First-principles data

compound	case	functional	remark	result
aqueous conversion of [Sc(C5H7O2)(H2O)5]²⁺ (capped trigonal prismatic, singlet, ligand bound by 2 carbonyl O) to [Sc(C5H7O2)(H2O)6]²⁺ (square antiprismatic, singlet, ligand bound by 2 carbonyl O)	balanced by liquid water; ligand, in any protonation state: acetylacetonate	r²SCAN-D4/SMD//B3LYP-D4 with no outer waters	not checked against measurements	standard Gibbs free energy change at 25 °C 8.8 kJ/mol
the reaction Rh(acac)(CO)2* + O* → Rh(acac)(CO)* + CO2* on Rh(211)	acac: acetylacetonate	RPBE//rev-vdW-DF2	this method puts whole depositions too far uphill	reaction energy with each species adsorbed separately 0.68 eV
tetragonal (P42/nmc) phase of HfO2 doped with Sc on 6.25% of cation sites, with 1.56% of the O sites vacant for charge compensation	polar-phase (111) in-plane lattice, ε∥ = -1%, this phase in its lowest-energy epitaxial orientation, single quasirandom Hf30Sc2O63 supercell	r²SCAN+rVV10	the tetragonal cell is distorted, and is tetragonal only on average	mean Bader charge on Sc atoms 2.12 e; mean Bader charge on Hf atoms 2.73 e; mean Bader charge on O atoms -1.37 e
gas-phase dissociation IrMeCl2 → IrCl2 + CH3	-	CCSD(T)//ωB97X-D3(BJ)	not checked against measurements	bond dissociation energy (BDE) at 0 K 2.35 eV